Calculated properties

PBE0-D3(BJ)//ωB97X-D3(BJ) gives the gas-phase dissociative ionization e⁻ + HfCl(OMe)3 → HfCl(OMe)2⁺ + OCH3 + 2 e⁻ (remark: not checked against measurements) a 0 K thermochemical limit for the reaction of 11.47 eV.

r²SCAN-D4//ωB97X-D3(BJ) predicts that the gas-phase dissociative electron attachment e⁻ + Sn(acac)2 → Sn(acac) + acac⁻ (acac: acetylacetonato) (remark: not checked against measurements) has a 0 K thermochemical limit for the reaction of 0.84 eV.

r²SCAN-D4//ωB97X-D3(BJ) gives the dissociation of an isolated SiF2(NiPr2) molecule into SiF(NiPr2) and F⁻ upon capture of a free electron (remark: not checked against measurements) a 0 K thermochemical limit for the reaction of 1.47 eV.

ωB97M-V//ωB97X-D3(BJ) predicts that the gas-phase dipolar dissociation e⁻ + C2F4 → CF2⁺ + CF2⁻ + e⁻ (parent molecule: tetrafluoroethylene) (remark: not checked against measurements) has a 0 K thermochemical limit for the reaction of 14.04 eV.

r²SCAN-D4//ωB97X-D3(BJ) predicts that the gas-phase dissociative electron attachment e⁻ + CoCl2(NH3) → CoCl2⁻ + NH3 (remark: not checked against measurements) has a 0 K thermochemical limit for the reaction of -1.43 eV.

ωB97M-V//ωB97X-D3(BJ) gives the gas-phase dissociative ionization e⁻ + ScH(NHMe)2 → ScH(NHMe)⁺ + NHMe + 2 e⁻ (remark: not checked against measurements) a 0 K thermochemical limit for the reaction of 10.01 eV.

r²SCAN-D4//ωB97X-D3(BJ) gives the gas-phase dissociative electron attachment e⁻ + SiHMe2 → SiMe2 + H⁻ (remark: not checked against measurements) a 0 K thermochemical limit for the reaction of 2.37 eV.

r²SCAN-D4//ωB97X-D3(BJ) predicts that the gas-phase dissociative ionization e⁻ + InCl2(NMe2) → InCl2 + NMe2⁺ + 2 e⁻ (remark: not checked against measurements; a ground state's spin is unsure; the ion is taken intact, though it has a lower isomer) has a 0 K thermochemical limit for the reaction of 10.69 eV.

r²SCAN-D4//ωB97X-D3(BJ) predicts that the gas-phase ion-pair formation e⁻ + ZnMe2(NMe3) → ZnMe(NMe3)⁺ + CH3⁻ + e⁻ (remark: not checked against measurements) has a 0 K thermochemical limit for the reaction of 7.83 eV.

PBE0-D3(BJ)//ωB97X-D3(BJ) gives the gas-phase dissociative electron attachment e⁻ + SeMe(NHMe) → Se(NHMe)⁻ + CH3 (remark: not checked against measurements) a 0 K thermochemical limit for the reaction of 0.96 eV.

B2GP-PLYP-D3(BJ)//ωB97X-D3(BJ) predicts that the gas-phase dissociative ionization e⁻ + AlH2(vinyl) → AlH(vinyl)⁺ + H + 2 e⁻ (remark: not checked against measurements) has a 0 K thermochemical limit for the reaction of 10.14 eV.

ωB97M-V//ωB97X-D3(BJ) predicts that the gas-phase dissociative ionization e⁻ + CuCl(N2) → CuCl⁺ + N2 + 2 e⁻ (remark: not checked against measurements; unsure, as CCSD(T) disagrees) has a 0 K thermochemical limit for the reaction of 10.99 eV.

ωB97M-V//ωB97X-D3(BJ) gives the gas-phase dissociative ionization e⁻ + dioxane → C4H7O2⁺ (SMILES [CH]1COCCO1) + H + 2 e⁻ (parent molecule: 1,4-dioxane) a 0 K thermochemical limit for the reaction of 10.44 eV.

r²SCAN-D4//ωB97X-D3(BJ) gives the gas-phase ion-pair formation e⁻ + GaCl(OMe) → Ga(OMe)⁺ + Cl⁻ + e⁻ (remark: not checked against measurements) a 0 K thermochemical limit for the reaction of 7.74 eV.

CCSD(T)//ωB97X-D3(BJ) predicts that the dissociation of an isolated TaHF3 molecule into TaF3 and H⁻ upon capture of a free electron (remark: not checked against measurements) has a 0 K thermochemical limit for the reaction of 1.79 eV.

ωB97M-V//ωB97X-D3(BJ) predicts that the appearance of In⁺ from gas-phase InBr under electron impact (co-products: Br + 2 e⁻) (remark: not checked against measurements) has a 0 K thermochemical limit for the reaction of 9.54 eV.

CCSD(T)//ωB97X-D3(BJ) gives dissociative electron ionisation of an isolated RhF(CO)2 molecule giving neutral Rh(CO)2, F⁺ and 2 outgoing electrons (remark: not checked against measurements) a 0 K thermochemical limit for the reaction of 21.81 eV.

PBE0-D3(BJ)//ωB97X-D3(BJ) gives the gas-phase dissociative electron attachment e⁻ + WCl5(NCO) → WCl4(NCO) + Cl⁻ (remark: not checked against measurements) a 0 K thermochemical limit for the reaction of -1.23 eV.

PBE0-D3(BJ)//ωB97X-D3(BJ) predicts that the gas-phase electron-impact dissociative ionization e + W(CO)5(PH3) → W(CO)4(PH3)⁺ + CO + 2e (remark: not checked against measurements) has a 0 K thermochemical limit for the reaction of 9.81 eV.

PBE0-D3(BJ)//ωB97X-D3(BJ) gives the gas-phase ion-pair formation e⁻ + Al(OiPr)2 → Al(OiPr)⁺ + OiPr⁻ + e⁻ (remark: not checked against measurements) a 0 K thermochemical limit for the reaction of 9.58 eV.

ωB97M-V//ωB97X-D3(BJ) gives the gas-phase dissociative ionization e⁻ + HfCp(OMe) → Hf(OMe) + Cp⁺ + 2 e⁻ (remark: not checked against measurements; spin-contaminated) a 0 K thermochemical limit for the reaction of 12.63 eV.

ωB97M-V//ωB97X-D3(BJ) predicts that the gas-phase dissociative electron attachment e⁻ + AlH2(NEtMe2) → AlH2⁻ + NEtMe2 (remark: not checked against measurements) has a 0 K thermochemical limit for the reaction of 0.01 eV.

B2GP-PLYP-D3(BJ)//ωB97X-D3(BJ) predicts that the gas-phase dissociative ionization e⁻ + AlCl3(NMe3) → AlCl3 + NMe3⁺ + 2 e⁻ (remark: not checked against measurements) has a 0 K thermochemical limit for the reaction of 9.64 eV.

B2GP-PLYP-D3(BJ)//ωB97X-D3(BJ) predicts that the dissociation of an isolated SnI4 molecule into SnI3 and I⁻ upon capture of a free electron (remark: not checked against measurements) has a 0 K thermochemical limit for the reaction of -0.62 eV.

PBE0-D3(BJ)//ωB97X-D3(BJ) gives the dipolar dissociation (DD) channel e⁻ + ZrCl2Br → Cl⁻ + [ZrClBr]⁺ + e⁻ (gas phase) (remark: not checked against measurements) a 0 K thermochemical limit for the reaction of 8.85 eV.

PBE0-D3(BJ)//ωB97X-D3(BJ) predicts that the gas-phase dissociative ionization e⁻ + Ni(EtCp)(OH) → Ni(OH) + EtCp⁺ + 2 e⁻ (remark: not checked against measurements; a ground state's spin is unsure) has a 0 K thermochemical limit for the reaction of 11.25 eV.

ωB97M-V//ωB97X-D3(BJ) gives the gas-phase ion-pair formation e⁻ + MgCp(NHMe) → MgCp⁻ + NHMe⁺ (rearranged) + e⁻ (remark: not checked against measurements) a 0 K thermochemical limit for the reaction of 8.12 eV.

ωB97M-V//ωB97X-D3(BJ) gives the gas-phase dissociative ionization e⁻ + AsClBr2 → AsBr2 + Cl⁺ + 2 e⁻ (remark: not checked against measurements) a 0 K thermochemical limit for the reaction of 16.08 eV.

ωB97M-V//ωB97X-D3(BJ) predicts that dissociative electron ionisation of an isolated AlH(OSiH3) molecule giving neutral Al(OSiH3), H⁺ and 2 outgoing electrons (remark: not checked against measurements) has a 0 K thermochemical limit for the reaction of 14.73 eV.

CCSD(T)//ωB97X-D3(BJ) gives dissociative electron ionisation of an isolated SiF3I molecule giving neutral SiF2I, F⁺ and 2 outgoing electrons (remark: not checked against measurements) a 0 K thermochemical limit for the reaction of 24.12 eV.

ωB97M-V//ωB97X-D3(BJ) gives e + SiHClBr → H + SiClBr+ + 2e (dissociative ionization, gas phase) (remark: not checked against measurements) a 0 K thermochemical limit for the reaction of 11.31 eV.

ωB97M-V//ωB97X-D3(BJ) predicts that the gas-phase dissociative ionization e⁻ + GeMeF → GeMe⁺ + F + 2 e⁻ (remark: not checked against measurements) has a 0 K thermochemical limit for the reaction of 12.35 eV.